Simulation summary

A (100)-oriented surface of MoTi (Pmmn) (6.6 Å thick) was studied in HISS, where its WF equals 4.71 eV.

Within PBEsol, a thin film exposing the (100) face of Fe3Ir (film thickness ca. 8 Å, {0001} surface in the underlying hexagonal setting, Mn substitution at the outermost Fe positions) (remark: doubtful) is found to have a WF of 5.31 eV.

Within r2SCAN+rVV10, a (010)-oriented surface of HfPtSi2 (Pmn21) (17.1 Å thick) is found to have a WF of 3.91 eV.

Within HSE06, the (110) surface of Ru2Ir3Zn (P4/mmm) (3.8 Å film) is found to have a WF of 5.16 eV.

A (010)-oriented surface of Co2Mn (Cmcm) (12.7 Å thick) was studied in PBEsol, where its WF equals 5.14 eV.

Within WC, a (10-10)-oriented surface of Ag2CaIn (P63/mmc) (4.1 Å thick) (remark: doubtful) is found to have a WF of 2.91 eV.

Within mBEEF, a thin film exposing the (010) face of Cu2NiTi (slab thickness of about 8 Å, surface indexed in the ordered cell) is found to have a WF of 4.13 eV.

Within MVS, a (110)-oriented surface of CaLa2Mg (P4/mmm) (5.7 Å thick) is found to have a WF of 3.09 eV.

Within mBEEF, the (11-20) surface of YHfP2 (R-3m) (5.7 Å film) is found to have a WF of 3.86 eV.

Within r2SCAN, a thin film exposing the (10-10) face of PtScSn (approximately 8 Å thick, with Cu on the outermost Pt sites) is found to have a WF of 4.57 eV.

Within LDA, a thin film exposing the (001) face of NiPt (approximately 8 Å thick, with Ru on the outermost Ni sites) (remark: doubtful) is found to have a WF of 5.77 eV.

Within HISS, a (110)-oriented surface of Al2CoFe (Fm-3m) (4.0 Å thick) (remark: doubtful) is found to have a WF of 4.54 eV.

The (11-20) surface of Hf6AlN (R-3) (4.1 Å film) was studied in PBEsol, where its WF equals 3.60 eV.

A (001)-oriented surface of GeNiZr (Pnma) (3.6 Å thick) was studied in r2SCAN, where its WF equals 3.48 eV.

The (100) surface of Pt4Ni3Sn (I4/mmm) (5.8 Å film) was studied in AM05, where its WF equals 4.93 eV.

Within PBEsol, a thin film exposing the (001) face of CZnZr2 (slab thickness of about 9 Å, surface indexed in the ordered cell) is found to have a WF of 3.85 eV.